Calculated properties

* TiFe2Ge in Fm-3m, with the lattice vectors of HfFe2Ge: DFT (LDA) (remark: doubtful) VRH Poisson's ratio 0.239, longitudinal acoustic velocity (polycrystalline average) 6.133 km/s, polycrystalline shear wave velocity 3.591 km/s, Debye temperature (elastic) 509.8 K
* ordered RbMg0.5Cd0.5F3 in Fm-3m: vdW-DF-cx VRH Poisson's ratio 0.264, longitudinal acoustic velocity (polycrystalline average) 4.916 km/s, polycrystalline shear wave velocity 2.783 km/s, Debye temperature (elastic) 369.2 K
* ordered RbMg0.5Hg0.5F3 in Fm-3m: PBEsol+D3 VRH Poisson's ratio 0.325, longitudinal acoustic velocity (polycrystalline average) 4.301 km/s, polycrystalline shear wave velocity 2.189 km/s, Debye temperature (elastic) 292.2 K
* CuAg7 in Fm-3m: DFT-PBEsol VRH Poisson's ratio 0.343, longitudinal acoustic velocity (polycrystalline average) 4.119 km/s, polycrystalline shear wave velocity 2.013 km/s, Debye temperature (elastic) 266.9 K
* Cs2RbCrF6 in Fm-3m: DFT (r2SCAN) VRH Poisson's ratio 0.309, longitudinal acoustic velocity (polycrystalline average) 3.727 km/s, polycrystalline shear wave velocity 1.958 km/s, Debye temperature (elastic) 243.1 K
* NaCl-type BaO: DFT-PBEsol VRH Poisson's ratio 0.288, longitudinal acoustic velocity (polycrystalline average) 4.613 km/s, polycrystalline shear wave velocity 2.516 km/s, Debye temperature (elastic) 303.1 K; vs lab value: Poisson's ratio = 0.282 (rock salt, 280 K, adiabatic, Hill average of single-crystal constants, ultrasonic pulse), longitudinal speed of sound = 4.489 km/s (rock salt, 280 K, adiabatic, Hill average of single-crystal constants, ultrasonic pulse), transverse speed of sound = 2.43 km/s (rock salt, polycrystal), Debye temperature = 291.6 K (rock salt, 298 K, from elastic constants, Hill average of single-crystal constants)
* ZnNi3S4 in P-43m: WC VRH Poisson's ratio 0.306, longitudinal acoustic velocity (polycrystalline average) 4.263 km/s, polycrystalline shear wave velocity 2.254 km/s, Debye temperature (elastic) 299.2 K
* LiNbRuSi in F-43m: DFT (LDA) VRH Poisson's ratio 0.291, longitudinal acoustic velocity (polycrystalline average) 6.773 km/s, polycrystalline shear wave velocity 3.676 km/s, Debye temperature (elastic) 517.6 K
* Cs3SO4F in P-43m: hybrid DFT (HSE06) VRH Poisson's ratio 0.299, longitudinal acoustic velocity (polycrystalline average) 3.144 km/s, polycrystalline shear wave velocity 1.683 km/s, Debye temperature (elastic) 195.2 K
* SrPbGe2O6 in Fm-3m: DFT (r2SCAN) VRH Poisson's ratio 0.229, longitudinal acoustic velocity (polycrystalline average) 6.765 km/s, polycrystalline shear wave velocity 4.011 km/s, Debye temperature (elastic) 590.8 K
* MnRuRhGe in F-43m: DFT (LDA) VRH Poisson's ratio 0.327, longitudinal acoustic velocity (polycrystalline average) 6.042 km/s, polycrystalline shear wave velocity 3.061 km/s, Debye temperature (elastic) 434.9 K
* SrAg5 in F-43m: HISS VRH Poisson's ratio 0.390, longitudinal acoustic velocity (polycrystalline average) 3.114 km/s, polycrystalline shear wave velocity 1.322 km/s, Debye temperature (elastic) 159.7 K
* LaZn3O4 in Pm-3n: DFT-PBEsol VRH Poisson's ratio 0.353, longitudinal acoustic velocity (polycrystalline average) 5.491 km/s, polycrystalline shear wave velocity 2.615 km/s, Debye temperature (elastic) 378.5 K
* NbAgCu4 in F-43m: DFT (r2SCAN) VRH Poisson's ratio 0.306, longitudinal acoustic velocity (polycrystalline average) 5.347 km/s, polycrystalline shear wave velocity 2.829 km/s, Debye temperature (elastic) 397.5 K
* TaMo in Fd-3m: DFT (r2SCAN) VRH Poisson's ratio 0.384, longitudinal acoustic velocity (polycrystalline average) 4.794 km/s, polycrystalline shear wave velocity 2.083 km/s, Debye temperature (elastic) 274.3 K
* TaMoW2 in Fm-3m: vdW-DF2 VRH Poisson's ratio 0.312, longitudinal acoustic velocity (polycrystalline average) 4.911 km/s, polycrystalline shear wave velocity 2.566 km/s, Debye temperature (elastic) 329.4 K
* Cs2TlBiCl6 in Fm-3m: DFT (r2SCAN) VRH Poisson's ratio 0.386
* CS2 in P42/mnm: rVV10 (remark: doubtful: two programs disagree under rVV10) VRH Poisson's ratio 0.386
* TaRh3B in Pm-3m: DFT (r2SCAN) VRH Poisson's ratio 0.435
* 2H-NbSe2 in P63/mmc: r²SCAN+D3(BJ) VRH Poisson's ratio 0.289
* TaSb in P213: DFT-PBEsol VRH Poisson's ratio 0.302, longitudinal acoustic velocity (polycrystalline average) 4.459 km/s, polycrystalline shear wave velocity 2.373 km/s, Debye temperature (elastic) 293.4 K
* Cr6WSi in Pm-3: DFT-PBEsol VRH Poisson's ratio 0.319, longitudinal acoustic velocity (polycrystalline average) 6.720 km/s, polycrystalline shear wave velocity 3.462 km/s, Debye temperature (elastic) 504.8 K
* SrNiBr6 in R-3: DFT-PBEsol (remark: doubtful: two programs disagree under PBEsol) VRH Poisson's ratio 0.421, longitudinal acoustic velocity (polycrystalline average) 2.782 km/s, polycrystalline shear wave velocity 1.027 km/s, Debye temperature (elastic) 114.7 K
* NbSb in P213: HSE03 VRH Poisson's ratio 0.271, longitudinal acoustic velocity (polycrystalline average) 5.365 km/s, polycrystalline shear wave velocity 3.007 km/s, Debye temperature (elastic) 368.6 K
* Hf4B3C in Pm-3m: DFT-PBEsol VRH Poisson's ratio 0.248, longitudinal acoustic velocity (polycrystalline average) 5.506 km/s, polycrystalline shear wave velocity 3.187 km/s, Debye temperature (elastic) 444.5 K
* Rb2NbI6 in Fm-3m: DFT-PBEsol VRH Poisson's ratio 0.299, longitudinal acoustic velocity (polycrystalline average) 2.110 km/s, polycrystalline shear wave velocity 1.130 km/s, Debye temperature (elastic) 110.4 K
* ZrRuFeSn in F-43m: DFT (r2SCAN) VRH Poisson's ratio 0.263, longitudinal acoustic velocity (polycrystalline average) 5.981 km/s, polycrystalline shear wave velocity 3.391 km/s, Debye temperature (elastic) 446.4 K
* TaRuFeIn in F-43m: hybrid DFT (HSE06) VRH Poisson's ratio 0.255, longitudinal acoustic velocity (polycrystalline average) 5.712 km/s, polycrystalline shear wave velocity 3.277 km/s, Debye temperature (elastic) 439.8 K
* ordered Ba0.5Sr0.5Ta0.5Nb0.5O3 in F-43m: DFT-PBEsol VRH Poisson's ratio 0.296, longitudinal acoustic velocity (polycrystalline average) 6.475 km/s, polycrystalline shear wave velocity 3.488 km/s, Debye temperature (elastic) 489.8 K
* Rb2LiGaF6 in Fm-3m: DFT-PBEsol VRH Poisson's ratio 0.319
* SrPt4Sn in F-43m: DFT-PBEsol VRH Poisson's ratio 0.426, longitudinal acoustic velocity (polycrystalline average) 3.604 km/s
* Mg2Pd6B in Fm-3m: DFT (r2SCAN) VRH Poisson's ratio 0.340, longitudinal acoustic velocity (polycrystalline average) 5.026 km/s, polycrystalline shear wave velocity 2.475 km/s, Debye temperature (elastic) 338.6 K